Simulation summary

crystal  space group  case  functional  remark  result
hexagonal LaNiGa  P6_3/mmc, hexagonal  (11-20) slab, 4.3 Å film  HSEsol  -  near-Fermi-level density of states (DOS, window half-width ≈ 0.2 eV) 0.701 states/eV per atom
Y3Sc2AlN6  C2/m  (010) surface, 9.8 Å film  DFT (r2SCAN)  -  calculated lowest direct band-gap energy E_dir 1.398 eV
tetragonal Sc2IrAl  P4/mmm, tetragonal  (110) slab, 11.6 Å film  BEEF-vdW  -  work function Φ 4.19 eV
hexagonal CrCo3  P6_3/mmc, hexagonal  (0001) slab, 3.9 Å film  DFT (r2SCAN)  doubtful: it includes the strain energy of another functional's geometry  surface energy per unit area 2.27 J m-2
monoclinic CoNi2Au3Sn6  C2/m, monoclinic  (100) slab, 12.7 Å film  hybrid DFT (HSE06)  doubtful: it includes the strain energy of another functional's geometry  surface energy per unit area 1.18 J m-2
tetragonal Mg2CuGaSe4  I-42m, tetragonal  I_Se center, 1 in 20  hybrid DFT (HSE06)  -  ΔE_sub 1.80 eV
tetragonal In2GaP2As  I-4m2, tetragonal  (100) slab, 6.1 Å film  hybrid DFT (HSE06)  -  calculated lowest direct band-gap energy E_dir 1.392 eV
rhombohedral Mn2AuN  R-3m, rhombohedral  -  hybrid DFT (HSE06)  -  magnetic moment 1.66 μB/atom